Computed values

| Formula | Symmetry | System | Functional | Remark | Surface energy [J m⁻²] | measured |
|---|---|---|---|---|---|---|
| HgP4 | P21/c | (010) surface, 10.4 Å film | PET-OMAD-S (machine-learned potential) | - | 0.61 | - |
| FeSi-type OsSi | P213 | (001) surface, 9.6 Å film | PET-MAD-S 1.6 (machine-learned potential) | - | 3.13 | - |
| (11-20) AsGaInSb surface | R3m | 8.5 Å thick film | RPBE | doubtful: it includes the strain energy of another functional's geometry | 0.17 | - |
| (1 1 1) L12 Fe3Ni surface | - | 4.1 Å thick film | revPBE | doubtful: it includes the strain energy of another functional's geometry | 1.84 | - |
| (0 0 1) pyrite FeSe2 surface | - | 11.4 Å thick film | revPBE | doubtful: it includes the strain energy of another functional's geometry | 0.70 | - |
| (1 1 0) HK surface | Fm-3m | 11.9 Å thick film | LDA (VWN) | doubtful: it includes the strain energy of another functional's geometry | 0.39 | - |
| (1 1 1) Mg3P2 surface | Pn-3m | 13.8 Å thick film | PBE | doubtful: it includes the strain energy of another functional's geometry | 0.39 | - |
| (1 0 0) TaW5 surface | P2/m | 8.2 Å thick film | optB88-vdW | doubtful: it includes the strain energy of another functional's geometry | 3.96 | - |
| (11-20) B2NP surface | R3m | 4.4 Å thick film | PBE | - | 0.88 | - |
| (0 1 0) MgO2Sn surface | P2_1/m | 3.5 Å thick film | PBEsol | - | 0.78 | - |
| (0 0 1) NiPd surface | C2/m | 17.3 Å thick film | EAM (force field) | - | 1.81 | - |
| (0 1 0) Si4TiZr surface | Amm2 | 3.6 Å thick film | PET-OMat-S (machine-learned potential) | - | 1.88 | - |
| Ag3Al | Pmmn | (100) surface, 4.6 Å film | EAM (force field) | - | 0.94 | - |
| (0 0 1) Na4S4Sn surface | P-42_1c | 7.0 Å thick film | SevenNet-l3i5+D3(BJ) (machine-learned potential) | - | 0.52 | - |
| (1 1 1) Au surface | - | 4.7 Å thick film | MACE-MPA-0 (machine-learned potential) | - | 0.70 | Au (Fm-3m): mean surface energy 1.4 J/m² (solid-vapor) |
| (11-20) AsBrCaCd surface | P-6m2 | 9.6 Å thick film | PBE+D3(BJ) | - | 0.19 | - |
| (0 0 1) BLaNNi surface | P4/nmm | 7.5 Å thick film | PBEsol | - | 1.01 | - |
| (1 0 0) Al2CoCu surface | Pmn2_1 | 8.3 Å thick film | PET-OMat-S (machine-learned potential) | - | 1.36 | - |
| Sc3In2N5 | Immm | (010) surface, 4.6 Å film | PBEsol | - | 1.07 | - |
| (3 1 1) Al2Ru surface | Fm-3m | 12.2 Å thick film | PET-MAD-S 1.6 (machine-learned potential) | - | 1.80 | - |
| In2AlSb2As | Imm2 | (100) surface, 6.6 Å film | r²SCAN+D3(BJ) | doubtful: it includes the strain energy of another functional's geometry | 0.66 | - |
| (11-20) CSi surface | P3m1 | 6.2 Å thick film | PET-OMat-S (machine-learned potential) | - | 2.62 | CSi (hexagonal, P63mc): mean surface energy 3 J/m² |
| (0 1 0) gamma-O2Te surface | - | 5.1 Å thick film | PBEsol | doubtful: it includes the strain energy of another functional's geometry | 0.37 | - |
| (1 0 0) MoW2 surface | Cmmm | 9.0 Å thick film | PBE | - | 3.12 | - |